Computed values

monoclinic Na$_2$HoYSe$_4$ (P2/m) / r2SCAN+rVV10 / electron density of states mass 1.1 m_e / effective density of conduction states at 300 K 3e+19 per cm³ / distance to the next conduction band 0.01 eV / hole mass 0.75 m_e / hole density of states mass 1.5 m_e / effective density of valence states at 300 K 4.5e+19 per cm³
orthorhombic Sc$_5$Re$_2$C$_7$ (Cmmm) / r²SCAN / calculated band gap 0.00 eV
orthorhombic La$_3$MnO$_6$ (Cmc2$_1$) / r2SCAN+U / effective density of valence states at 300 K 7.9e+20 per cm³ / distance to the next valence band of its spin 0.00 eV / distance to the valence top of the other spin 1.10 eV
triclinic Cs$_2$Rb$_6$KF (P1) / r²SCAN / nearest neighbours (Rb–F) 2.74 Å / nearest neighbours (Rb–Rb) 3.91 Å / nearest neighbours (Rb–K) 4.78 Å / nearest neighbours (Cs–Rb) 5.06 Å / nearest neighbours (Cs–K) 5.10 Å
monoclinic NiPd$_2$Bi$_4$ (C2/m) / r²SCAN (remark: metallic, and in good metals electrons carry most of the heat) / bulk over shear modulus 2.92 / longitudinal sound speed 3.17 km/s / transverse sound speed 1.54 km/s / mean sound speed 1.73 km/s / Debye temperature 180 K / minimum lattice thermal conductivity 0.43 W/(m K)
tetragonal Ti$_2$NbGe$_2$ (P4/mbm) / r²SCAN / states at the Fermi level 0.47 per eV per atom
tetragonal YbCr$_4$Al$_8$ (I4/mmm) / r²SCAN / largest spin moment within a sphere 2.95 μB / best other order less best altermagnet -209 meV per magnetic atom
orthorhombic LiTbO$_2$ (Pnma) / r2SCAN shifted to the HSE06 gap / refractive index at long wavelengths 1.84 / electronic permittivity 3.40 / refractive index at 589 nm 1.87 / birefringence at long wavelengths 0.069 / birefringence at 589 nm 0.074 / Abbe number 45